formula; theory; remark; thermochemical threshold at 0 K [eV]
gas-phase ion-pair formation e⁻ + NiCp → Ni⁺ + Cp⁻ + e⁻; r²SCAN-D4//ωB97X-D3(BJ); not checked against measurements; 9.35